First-principles data

Ga<sub>2</sub>RaI<sub>6</sub> [#146] by r2SCAN+rVV10 → exfoliation energy normalised by in-plane area 9.9 meV Å⁻², E<sub>exf</sub> 56 meV per atom, ionization potential of the 2D sheet 6.56 eV, E<sub>vac</sub> − E<sub>CBM</sub> (monolayer) 3.41 eV
SrCaCuZn [R3m] by r2SCAN+rVV10 → exfoliation energy normalised by in-plane area 45.3 meV Å⁻², E<sub>exf</sub> 179 meV per atom, exfoliation energy from a more stable stacking 45.8 meV Å⁻², density of states D(E<sub>F</sub>) of the free-standing layer 0.77 per eV per atom, work function difference ΔΦ between the two faces of the monolayer 0.11 eV
NiVTe5 [Cmcm] by r2SCAN+rVV10 → exfoliation energy normalised by in-plane area 25.6 meV Å⁻², E<sub>exf</sub> 100 meV per atom, density of states D(E<sub>F</sub>) of the free-standing layer 0.28 per eV per atom, monolayer work function 4.82 eV, layer thickness d (between outermost atomic centres) 4.34 Å
NiTa<sub>2</sub>Se<sub>4</sub>S<sub>2</sub> [#12] by r2SCAN+rVV10 → exfoliation energy normalised by in-plane area 22.3 meV Å⁻², E<sub>exf</sub> 76 meV per atom, density of states D(E<sub>F</sub>) of the free-standing layer 0.17 per eV per atom, valence–conduction band overlap in the monolayer 0.55 eV, monolayer work function 5.41 eV
CrTeSe [P3m1] by r2SCAN+rVV10 → exfoliation energy normalised by in-plane area 23.3 meV Å⁻², E<sub>exf</sub> 88 meV per atom, density of states D(E<sub>F</sub>) of the free-standing layer 0.36 per eV per atom, work function difference ΔΦ between the two faces of the monolayer 0.61 eV, M<sub>tot</sub> (monolayer) 2.6 μB per formula unit
TaSbSe<sub>4</sub> [#12] by r2SCAN+rVV10 → exfoliation energy normalised by in-plane area 18.7 meV Å⁻², E<sub>exf</sub> 79 meV per atom, exfoliation energy from a more stable stacking 19.0 meV Å⁻², density of states D(E<sub>F</sub>) of the free-standing layer 0.20 per eV per atom, valence–conduction band overlap in the monolayer 0.27 eV
CoNiTe<sub>4</sub> [#12] by r2SCAN+rVV10 → exfoliation energy normalised by in-plane area 35.1 meV Å⁻², E<sub>exf</sub> 148 meV per atom, exfoliation energy from a more stable stacking 35.6 meV Å⁻², density of states D(E<sub>F</sub>) of the free-standing layer 0.29 per eV per atom, monolayer work function 5.03 eV
hydrogen trititanate [#12] by r2SCAN+rVV10 → exfoliation energy normalised by in-plane area 28.3 meV Å⁻², E<sub>exf</sub> 41 meV per atom, exfoliation energy of the unrelaxed monolayer 40.3 meV Å⁻², exfoliation energy from a more stable stacking 28.8 meV Å⁻²
Au<sub>2</sub>TeS [#8] by r2SCAN+rVV10 → exfoliation energy normalised by in-plane area 28.3 meV Å⁻², E<sub>exf</sub> 170 meV per atom, work function difference ΔΦ between the two faces of the monolayer 0.96 eV, layer thickness d (between outermost atomic centres) 2.76 Å
Pt<sub>3</sub>PdBa<sub>8</sub> [#166] by r2SCAN+rVV10 → exfoliation energy normalised by in-plane area 32.3 meV Å⁻², E<sub>exf</sub> 194 meV per atom, density of states D(E<sub>F</sub>) of the free-standing layer 0.90 per eV per atom, monolayer work function 2.52 eV, M<sub>tot</sub> (monolayer) 0.79 μB per formula unit
MoTaTe<sub>4</sub> [#6] by r2SCAN+rVV10 → exfoliation energy normalised by in-plane area 25.1 meV Å⁻², E<sub>exf</sub> 95 meV per atom, density of states D(E<sub>F</sub>) of the free-standing layer 0.64 per eV per atom, monolayer work function 5.13 eV, layer thickness d (between outermost atomic centres) 3.70 Å
Zr<sub>3</sub>SbS<sub>8</sub> [#166] by r2SCAN+rVV10 → exfoliation energy normalised by in-plane area 16.0 meV Å⁻², E<sub>exf</sub> 63 meV per atom, exfoliation energy from a more stable stacking 17.0 meV Å⁻², density of states D(E<sub>F</sub>) of the free-standing layer 0.14 per eV per atom, monolayer work function 6.09 eV
tantalum triselenide [#11] by r2SCAN+rVV10 → exfoliation energy normalised by in-plane area 26.6 meV Å⁻², E<sub>exf</sub> 62 meV per atom, density of states D(E<sub>F</sub>) of the free-standing layer 0.28 per eV per atom, monolayer work function 4.66 eV, layer thickness d (between outermost atomic centres) 6.06 Å
La4P2Se [R-3m] by r2SCAN+rVV10 → exfoliation energy normalised by in-plane area 78.9 meV Å⁻², E<sub>exf</sub> 175 meV per atom, density of states D(E<sub>F</sub>) of the free-standing layer 0.80 per eV per atom, monolayer work function 3.20 eV, M<sub>tot</sub> (monolayer) 2.33 μB per formula unit
FeO(OH) [Cmc21] by r2SCAN+U+rVV10 → exfoliation energy normalised by in-plane area 58.7 meV Å⁻², E<sub>exf</sub> 87 meV per atom, ionization potential of the 2D sheet 5.76 eV, E<sub>vac</sub> − E<sub>CBM</sub> (monolayer) 3.37 eV
CdCa<sub>2</sub>Br<sub>6</sub> [#12] by r2SCAN+rVV10 → exfoliation energy normalised by in-plane area 10.6 meV Å⁻², E<sub>exf</sub> 52 meV per atom, exfoliation energy from a more stable stacking 10.8 meV Å⁻², ionization potential of the 2D sheet 7.79 eV
lead iodide [#156] by r2SCAN+rVV10 → exfoliation energy normalised by in-plane area 11.4 meV Å⁻², E<sub>exf</sub> 68 meV per atom, ionization potential of the 2D sheet 6.62 eV
AlPd<sub>2</sub>MgBa<sub>2</sub> [#72] by r2SCAN+rVV10 → exfoliation energy normalised by in-plane area 32.6 meV Å⁻², E<sub>exf</sub> 103 meV per atom, density of states D(E<sub>F</sub>) of the free-standing layer 0.64 per eV per atom, monolayer work function 2.27 eV, layer thickness d (between outermost atomic centres) 5.98 Å
SnInS<sub>3</sub> [#162] by r2SCAN+rVV10 → exfoliation energy normalised by in-plane area 14.1 meV Å⁻², E<sub>exf</sub> 52 meV per atom, exfoliation energy from a more stable stacking 20.6 meV Å⁻²
cadmium hypophosphite [#15] by r2SCAN+rVV10 → exfoliation energy normalised by in-plane area 14.2 meV Å⁻², E<sub>exf</sub> 23 meV per atom, ionization potential of the 2D sheet 6.37 eV, E<sub>vac</sub> − E<sub>CBM</sub> (monolayer) 1.11 eV
PtTeSe [#11] by r2SCAN+rVV10 → exfoliation energy normalised by in-plane area 22.5 meV Å⁻², E<sub>exf</sub> 98 meV per atom, exfoliation energy from a more stable stacking 23.5 meV Å⁻²
cadmium iodide [#164] by r2SCAN+rVV10 → exfoliation energy normalised by in-plane area 12.6 meV Å⁻², E<sub>exf</sub> 65 meV per atom, ionization potential of the 2D sheet 6.64 eV
GaSe [C2/m] by r2SCAN+rVV10 → exfoliation energy normalised by in-plane area 15.0 meV Å⁻², E<sub>exf</sub> 72 meV per atom, ionization potential of the 2D sheet 5.54 eV, E<sub>vac</sub> − E<sub>CBM</sub> (monolayer) 3.48 eV
Nb<sub>2</sub>AgF<sub>12</sub> [#2] by r2SCAN+rVV10 → exfoliation energy normalised by in-plane area 16.2 meV Å⁻², E<sub>exf</sub> 27 meV per atom, ionization potential of the 2D sheet 9.29 eV, E<sub>vac</sub> − E<sub>CBM</sub> (monolayer) 7.91 eV
indium monotelluride [#187] by r2SCAN+rVV10 → exfoliation energy normalised by in-plane area 14.6 meV Å⁻², E<sub>exf</sub> 59 meV per atom, ionization potential of the 2D sheet 5.70 eV
SnP<sub>2</sub>S<sub>6</sub> [#146] by r2SCAN+rVV10 → exfoliation energy normalised by in-plane area 15.9 meV Å⁻², E<sub>exf</sub> 55 meV per atom, ionization potential of the 2D sheet 6.52 eV
C10H6CaN4O4 [I41/amd] by r2SCAN+rVV10 → exfoliation energy normalised by in-plane area 29.4 meV Å⁻², E<sub>exf</sub> 50 meV per atom, ionization potential of the 2D sheet 5.17 eV, E<sub>vac</sub> − E<sub>CBM</sub> (monolayer) 1.96 eV, layer thickness d (between outermost atomic centres) 9.37 Å
PuTlRbSe<sub>3</sub> [#11] by r2SCAN+rVV10 → exfoliation energy normalised by in-plane area 25.2 meV Å⁻², E<sub>exf</sub> 77 meV per atom, ionization potential of the 2D sheet 5.13 eV
Ho<sub>2</sub>Te<sub>5</sub>O<sub>13</sub> [#2] by r2SCAN+rVV10 (remark: 4f levels left out) → exfoliation energy normalised by in-plane area 48.1 meV Å⁻², E<sub>exf</sub> 69 meV per atom, ionization potential of the 2D sheet 5.83 eV, E<sub>vac</sub> − E<sub>CBM</sub> (monolayer) 2.28 eV
PtTa<sub>2</sub>Se<sub>4</sub>S<sub>2</sub> [#12] by r2SCAN+rVV10 → exfoliation energy normalised by in-plane area 21.7 meV Å⁻², E<sub>exf</sub> 75 meV per atom, density of states D(E<sub>F</sub>) of the free-standing layer 0.16 per eV per atom, valence–conduction band overlap in the monolayer 0.54 eV, monolayer work function 5.18 eV
CrCoSe<sub>4</sub> [#10] by r2SCAN+rVV10 → exfoliation energy normalised by in-plane area 27.6 meV Å⁻², E<sub>exf</sub> 96 meV per atom, exfoliation energy of the unrelaxed monolayer 36.1 meV Å⁻², density of states D(E<sub>F</sub>) of the free-standing layer 0.53 per eV per atom, monolayer work function 5.80 eV
Bi<sub>4</sub>Au<sub>2</sub>Ni [#166] by r2SCAN+rVV10 → exfoliation energy normalised by in-plane area 58.2 meV Å⁻², E<sub>exf</sub> 127 meV per atom, exfoliation energy from a more stable stacking 73.6 meV Å⁻², density of states D(E<sub>F</sub>) of the free-standing layer 0.59 per eV per atom, monolayer work function 4.25 eV